Computed values

hybrid DFT (HSE06) gives a (001) film of Ag2Cu3Al (about 13 Å thick (on the ordered crystal's own axes), with Co for the outermost Ag) a density of states within about 0.2 eV of the Fermi level of 0.268 states/eV per atom, a spin polarisation near the Fermi level of -6.60 % and a largest spin moment on one atom of 1.963 μB.

DFT-PBEsol predicts that W4Ir5Zn (space group P4/mmm) has a density of states within about 0.2 eV of the Fermi level of 0.434 states/eV per atom, a shear modulus (Hill average) of 174.7 GPa, a Young's modulus (Hill average) of 443.9 GPa, an elastic constant C11 of 650.2 GPa, an elastic constant C12 of 109.6 GPa and an elastic constant C13 of 230.0 GPa.

hybrid DFT (HSE06) gives HfRuPtSi2(100) (space group I-4m2) (5.9 Å slab) a density of states within about 0.2 eV of the Fermi level of 0.411 states/eV per atom.

DFT-PBEsol predicts that the (11-20) surface of TaTi2O6 (space group P-31m) (5.0 Å film) has a density of states within about 0.2 eV of the Fermi level of 0.249 states/eV per atom, a spin polarisation near the Fermi level of 61.64 % and a largest spin moment on one atom of 0.308 μB.

DFT-PBEsol predicts that the (100) surface of CoCu3Al5 (space group I-4m2) (8.0 Å film) has a density of states within about 0.2 eV of the Fermi level of 0.400 states/eV per atom and a largest spin moment on one atom of 0.000 μB.

HSE12 gives Sr2AuIn3 (space group Cm) a density of states within about 0.2 eV of the Fermi level of 0.371 states/eV per atom.

BEEF-vdW predicts that La2O (space group P4/mmm) has a density of states within about 0.2 eV of the Fermi level of 1.054 states/eV per atom and a mean Fermi velocity of 3.740 10⁵ m/s.

hybrid DFT (HSE06) predicts that MoNi2Zn(110) (space group P4/mmm) (7.4 Å slab) has a density of states within about 0.2 eV of the Fermi level of 0.419 states/eV per atom.

DFT-PBEsol gives Au2AgZn4(0001) (space group R-3m) (6.9 Å slab) a density of states within about 0.2 eV of the Fermi level of 0.331 states/eV per atom.

hybrid DFT (HSE06) predicts that SrCa2Au3(101) (space group P4/mmm) (6.9 Å slab) has a density of states within about 0.2 eV of the Fermi level of 0.395 states/eV per atom.

DFT (r2SCAN) gives Li3PrSb2 (space group P-3m1) a density of states within about 0.2 eV of the Fermi level of 0.830 states/eV per atom, a spin polarisation near the Fermi level of 86.80 % and a largest spin moment on one atom of 2.240 μB.

PBEsol+SOC gives IrCo3Ni2 (space group P3m1) a density of states within about 0.2 eV of the Fermi level of 1.239 states/eV per atom, a largest spin moment on one atom of 1.705 μB and a largest orbital moment on one atom, in size of 0.090 μB.

WC gives AlB2(11-20) (space group P6/mmm) (7.5 Å slab) a density of states within about 0.2 eV of the Fermi level of 0.189 states/eV per atom.

r²SCAN+rVV10 predicts that a freestanding sheet of Ni3GaTe2 (space group P63/mmc) (N = 2 layers) has a density of states within about 0.2 eV of the Fermi level of 0.586 states/eV per atom.

DFT (LDA) gives the (001) surface of TeSe (space group P212121) (11.0 Å film) (remark: doubtful) a density of states within about 0.2 eV of the Fermi level of 0.282 states/eV per atom.

r²SCAN+SOC predicts that Pt2Cu(001) (space group I4/mmm) (11.2 Å slab) has a density of states within about 0.2 eV of the Fermi level of 1.278 states/eV per atom.

hybrid DFT (HSE06) gives La2ScTe2S2 (space group I4/mmm) a density of states within about 0.2 eV of the Fermi level of 0.454 states/eV per atom.

hybrid DFT (HSE06) gives CoCu2Al4 (space group Cm) a density of states within about 0.2 eV of the Fermi level of 0.247 states/eV per atom.

hybrid DFT (HSE06) predicts that BaAuAl2Ge(100) (space group I4mm) (8.9 Å slab) (remark: doubtful) has a density of states within about 0.2 eV of the Fermi level of 0.412 states/eV per atom.

DFT-PBEsol gives AgCu3 (space group R-3m) a density of states within about 0.2 eV of the Fermi level of 0.292 states/eV per atom, a shear modulus (Hill average) of 45.60 GPa, a Young's modulus (Hill average) of 124.2 GPa, an elastic constant C11 of 229.2 GPa, an elastic constant C12 of 120.2 GPa and an elastic constant C13 of 101.7 GPa.

vdW-DF2 gives Co3PdNi2(11-20) (space group P-6m2) (3.8 Å slab) a density of states within about 0.2 eV of the Fermi level of 1.652 states/eV per atom, a spin polarisation near the Fermi level of -74.84 % and a largest spin moment on one atom of 1.930 μB.

DFT (LDA) gives the (10-11) surface of Ag2CuAl2 (space group R-3m) (9.9 Å film) a density of states within about 0.2 eV of the Fermi level of 0.325 states/eV per atom.

hybrid DFT (HSE06) predicts that a (11-20) film of TiAgIn (about 9 Å thick, with Au for the outermost Ag) has a density of states within about 0.2 eV of the Fermi level of 0.695 states/eV per atom.

hybrid DFT (HSE06) predicts that MgPd5Zn2(100) (space group I4/mmm) (6.1 Å slab) (remark: doubtful) has a density of states within about 0.2 eV of the Fermi level of 0.216 states/eV per atom.